First-principles data

## Sc3AsS3 (I4132)
r2SCAN results
formation energy from the elements: -2.0 eV atom⁻¹

## HfSn3O8 (#31)
HSE06 results
calculated Eg (direct): 3.18 eV
calculated E_gap with SO coupling: 3.19 eV

## Cu4Mg7InAl4Se16 (P-4)
r2SCAN results
formation energy from the elements: -1.0 eV atom⁻¹

## ordered Mg0.75Cd0.25O (#65)
r2SCAN results
formation energy from the elements: -2.5 eV atom⁻¹

## K8SiTe3F6 (#221)
HSE06 results
magnetic moment per atom: 0.0 μ_B/atom

## Cu2SiSe3 (Cc)
r2SCAN results
ρ: 5.24 g cm⁻³
E_compound − E_competing phases: 32 meV atom⁻¹
cohesive energy (E_coh): 3.68 eV atom⁻¹
expt.: density 5.237 g/cm³ (β, monoclinic, X-ray density)

## MnNi2In2 (P-3m1), (01-12) surface
r2SCAN results
WF: 4.5 eV

## Cu2SiO3 (P212121), (011) surface
r2SCAN results
surface energy γ: 0.7 J/m2